## corundum (aluminum(III) oxide), Cl_O–Cl_O complex, charge +1, spin 1/2, about C1 symmetry, nucleus: Al with 6 O at 1.93 to 2.01 Å, 2.63 Å from the atom with the most spin
r2SCAN on HSE06 geometries results
remark: this charge is never the stable one
²⁷Al quadrupolar coupling constant: -4.03 MHz
Voronoi atomic spin population ρ: 0.151 electrons

## wurtzite aluminium nitride, V_N–Zn_Al complex, charge -1, spin 1/2, about Cs symmetry, nucleus: Al with 3 N at 1.88 to 1.91 Å, with the most spin
r2SCAN on HSE06 geometries results
remark: the sign means little, as η is near 1
²⁷Al quadrupolar coupling constant: 5.43 MHz